DFT results

Within PBEsol, the band of the O-H stretch of hydrogen-bonded OH bonded to two Hf (the higher in wavenumber of 2 such; one mode per cell) at the reacting site after the step O-H* + Hf(OMe)4 → O-Hf(OMe)3* + MeOH on hydroxylated m-HfO2(-111) with 2.3 terminal and 2.3 bridging OH groups per nm² (A_cell = 1.3 nm²) (remark: the product may have lower forms) is found to have a mean length of the stretching bonds of 0.998 Å.
The band of the symmetric N-H stretch of NH2 bonded to Hf (one mode per cell) at the reacting site after the step N-HfCl3* + NH3 → N-HfCl2(NH2)* + HCl (earlier: HfCl4 binds at N-H and loses Cl as HCl) on β-Si3N4(0001) with 6.0 NH2 and 6.0 NH per nm² (1.5 nm² cell) was studied in rev-vdW-DF2 (remark: the product may have lower forms), where its mean length of the stretching bonds equals 1.026 Å.
Within PBEsol, the band of the antisymmetric Si-H stretch of SiH2 bonded to two Ge (one mode per cell) at the reacting site after the step SiH2(g) → SiH2* (at neighbouring atoms of two dimers in one row (bare Ge and bare Ge)) on silicon (001) (clean, 2x1 reconstruction) (A_cell = 2.4 nm²) (remark: the product may have lower forms) is found to have a mean length of the stretching bonds of 1.507 Å.
Within rev-vdW-DF2, the band of the Hf-Cl stretch of Cl bonded to Hf (mixed with the torsion of OH bonded to Si; one mode per cell) at the reacting site before the step O-H* + O-HfCl3* → (O)2HfCl2* + HCl (earlier: HfCl4 binds at O-H and loses Cl as HCl) on a-SiO2 with 4.1 surface OH sites per nm² (A_cell = 1.5 nm²) (remark: one small patch, and a learned potential made the glass) is found to have a mean length of the stretching bonds of 2.312 Å.